Calculated properties

## LiInS2 (space group P3m1)
MACE-MPA-0 (machine-learned potential) results
lowest optical phonon at the zone centre (negative if imaginary): 59.26 cm⁻¹

## LiBi6Se8 (space group R-3)
PET-OMAD-S (machine-learned potential) results
lowest optical phonon at the zone centre (negative if imaginary): 32.58 cm⁻¹

## C (space group Ia-3)
GGA-PBEsol results
lowest optical phonon at the zone centre (negative if imaginary): 758.5 cm⁻¹

## Ru4GeSi3 (space group R3), (11-20) biaxial strain, ε = +2.4%
GGA-PBEsol results
lowest optical phonon at the zone centre (negative if imaginary): 141.4 cm⁻¹